[r²SCAN+rVV10] double perovskite Ba2NiO6W: maximum magnetic moment on an individual atom = 1.67 μ_B, magnetization = 0.00 T, min(E_non-FM) − EFM = -22 meV per magnetic atom; vs observed: ordered moment 2.3 μB (perovskite, for Ni, neutron diffraction)